Q: What does hybrid DFT (HSE06) give for monoclinic CsRbK4Br6 (C2/m, no. 12) (remark: doubtful: it includes the strain energy of another functional's geometry)?
A: The alloy formation enthalpy from the P-3m1 parent compounds CsK2Br3 and RbK2Br3 is 1.446 meV per atom.